| compound | space group | case | theory | mean electron effective mass [electron masses] |
|---|---|---|---|---|
| 3R-moly disulfide | - | two-dimensional crystal, 2 ML | non-SCC DFTB+LJ (tight binding) | 0.60 |
| K2AlInTe4 | I-42m, tetragonal | - | revPBE+SOC | 0.33 |
| SiGe5C6 | P31m, trigonal | - | GGA-PBEsol | 0.44 |
| Zn2ZrTiO6 | C2/m, monoclinic | - | PW91 | 1.18 |